According to DD-RSH-CAM, a fluorine-on-oxygen substitution in cassiterite (stannic oxide) (remark: a further charge may be stable; this method missed its lab check) has a maximum stable charge state, q_max of 1 e and a lower limit of the stable charge states of 0.00 e.
At the HSE06 level, chlorine in an interstitial position in bixbyite indium sesquioxide (Ia-3) (remark: a lower state may be missing; a further charge may be stable; this method missed its lab check) shows a maximum stable charge state, q_max of 3 e and a lower limit of the stable charge states of -1 e.
At the r²SCAN with HSE06 band edges level, a boron-on-zinc substitution in zinc(II) selenide (remark: this method missed its lab check) shows a maximum stable charge state, q_max of 1 e and a lower limit of the stable charge states of 0.00 e.
According to DD-RSH-CAM, an arsenic-on-nitrogen substitution in disilicon dinitride oxide (Cmc21) (remark: a charge may not be stable; the carriers may be the host's own; a further charge may be stable) has a maximum stable charge state, q_max of 4 e.
At the DD-RSH-CAM level, an erbium-on-hafnium substitution in ordered Hf0.5Zr0.5O2 (P-1) (ordered phase of the alloy) (remark: this method missed its lab check) shows a maximum stable charge state, q_max of 1 e and a lower limit of the stable charge states of -1 e.
According to DD-RSH-CAM, a boron-on-lithium substitution in ferroelectric lithium tantalate (R3c) (remark: a further charge may be stable) has a maximum stable charge state, q_max of 2 e and a lower limit of the stable charge states of 0.00 e.
At the HSE06 level, S on C's site in B4C (Cm) (on the 2a site with 6 B neighbours at a mean 1.74 Å) shows a maximum stable charge state, q_max of 2 e and a lower limit of the stable charge states of -2 e.
According to DD-RSH-CAM, iron in an interstitial position in B-tantalum(V) oxide (C2/c) (remark: a lower state may be missing; a further charge may be stable; the carriers may be the host's own; a charge may not be stable; this method missed its lab check) has a maximum stable charge state, q_max of 6 e.
At the HSE06 level, an arsenic-on-aluminum substitution in ordered In0.125Al0.875N (Cm) (ordered-alloy cell, site 2a, N coordination number 4, mean interatomic distance to these N atoms 1.91 Å) shows a maximum stable charge state, q_max of 2 e and a lower limit of the stable charge states of -2 e.
At the DD-RSH-CAM level, a boron-on-germanium substitution in alpha-germanium monoselenide (remark: this method missed its lab check) shows a maximum stable charge state, q_max of 1 e and a lower limit of the stable charge states of -1 e.
According to DD-RSH-CAM, a substitutional nitrogen dopant in carbon (Fd-3m) (remark: this method missed its lab check) has a maximum stable charge state, q_max of 1 e and a lower limit of the stable charge states of -1 e.
According to r²SCAN with HSE06 band edges, Be on B's site in cubic BAs (F-43m) (remark: this method missed its lab check) has a maximum stable charge state, q_max of 0.00 e and a lower limit of the stable charge states of -1 e.
According to HSE06, hydrogen in an interstitial position in gallium(III) nitride has a maximum stable charge state, q_max of 1 e and a lower limit of the stable charge states of -1 e.
At the DD-RSH-CAM level, interstitial Ru in monoclinic ZrO2 (P21/c) (remark: a lower state may be missing; the carriers may be the host's own; a charge may not be stable; this method missed its lab check) shows a maximum stable charge state, q_max of 5 e.
According to r²SCAN with HSE06 band edges, a gold-on-aluminum substitution in aluminum nitride has a maximum stable charge state, q_max of 2 e and a lower limit of the stable charge states of -2 e.
At the DD-RSH-CAM level, interstitial Cr in zinc-blende GaSb (F-43m) (remark: a lower state may be missing; a further charge may be stable; this method missed its lab check) shows a maximum stable charge state, q_max of 1 e and a lower limit of the stable charge states of 0.00 e.
According to DD-RSH-CAM, a lead-on-molybdenum substitution in 2H-molybdenum(IV) sulfide has a maximum stable charge state, q_max of 0.00 e and a lower limit of the stable charge states of -2 e.
At the r²SCAN with HSE06 band edges level, a fluorine-on-nitrogen substitution in cubic boron nitride (remark: a further charge may be stable) shows a maximum stable charge state, q_max of 2 e and a lower limit of the stable charge states of 0.00 e.
According to DD-RSH-CAM, arsenic in an interstitial position in indium(III) phosphide (remark: a lower state may be missing; a further charge may be stable; this method missed its lab check) has a maximum stable charge state, q_max of 3 e.
At the r²SCAN with HSE06 band edges level, a palladium-on-carbon substitution in 3C-silicon carbide (F-43m) shows a maximum stable charge state, q_max of 2 e and a lower limit of the stable charge states of 0.00 e.
According to r²SCAN with HSE06 band edges, silver in an interstitial position in β-silicon nitride (remark: a lower state may be missing; a further charge may be stable) has a maximum stable charge state, q_max of 1 e and a lower limit of the stable charge states of -3 e.
According to HSE06, a titanium-on-aluminum substitution in CuAu-ordered Ga0.5Al0.5As (P-4m2) (ordered phase of the alloy) (remark: this method missed its lab check) has a maximum stable charge state, q_max of 1 e and a lower limit of the stable charge states of -1 e.
At the HSE06 level, Ba on Si's site in zinc-blende GeSi (F-43m) (remark: a further charge may be stable) shows a maximum stable charge state, q_max of 0.00 e.
At the HSE06 level, silicon in an interstitial position in monoclinic arsenic(III) telluride (remark: a lower state may be missing; a further charge may be stable; a charge may not be stable; this method missed its lab check) shows a maximum stable charge state, q_max of 4 e.